First-principles data

AlCsSe2 in C2/c (on the lattice of CsGaSe2) was studied in SevenNet-l3i5+D3(BJ) (machine-learned potential), where its compression modulus equals 13 GPa.
Hf5Sb4 in P63/mcm was studied in r2SCAN, where its compression modulus equals 118 GPa.
NbNiAs in P-62m was studied in SevenNet-0 (machine-learned potential), where its compression modulus equals 195 GPa.
Co5Ta4Ti in P4/mmm was studied in PET-OMat-S (machine-learned potential), where its compression modulus equals 193 GPa.
Within PBEsol, CuRbS2Zn in Cmme is found to have a compression modulus of 27 GPa.
Fe5Nb4Zr in P4/mmm (at 6 GPa) was studied in r2SCAN, where its compression modulus equals 187 GPa.
InSe3Y in R3m was studied in PET-OMAD-S+D3(BJ) (machine-learned potential), where its compression modulus equals 46 GPa.
Within r2SCAN, CaRhS6Sr2 in P21/c is found to have a compression modulus of 60 GPa.
Co5MoTaW in Amm2 was studied in PBEsol, where its compression modulus equals 274 GPa.
Within r2SCAN, Au2PdY4Zn in R-3m (on the lattice of Y4PdCu2Zn) is found to have a compression modulus of 109 GPa.
Within r2SCAN, Y2Zn2In in P4/mbm is found to have a compression modulus of 70 GPa.
Ag2Cu2Ni3 in C2/m (on the lattice of Pd3Ag2Cu2) was studied in PBEsol, where its compression modulus equals 73 GPa.
Within PBEsol, GeTiO3 in Pm-3m is found to have a compression modulus of 198 GPa.
Within PET-OMat-S (machine-learned potential), CoNi3 in I4/mmm is found to have a compression modulus of 192 GPa.
Al2Ru in Cmcm was studied in r2SCAN, where its compression modulus equals 180 GPa.
BaGe2PdRu in I-4m2 was studied in MACE-MPA-0 (machine-learned potential), where its compression modulus equals 65 GPa.